Simulation summary

According to optB88-vdW//rev-vdW-DF2, CNC(CH2)NC adsorbed on the Ru(0001) surface precovered with 7.9 × 10^14 CH/cm² (1.02 nm² cell) (remark: the same calculation in rev-vdW-DF2 missed its lab check on clean surfaces; the layer rearranges into a lower form than its reference; the layer has a lower arrangement that the search missed) has a formation energy relative to CH4(g), NH3(g) and H2(g) of 5.93 eV and a change in E_ads with respect to the pristine surface (positive = less strongly bound) of 0.56 eV.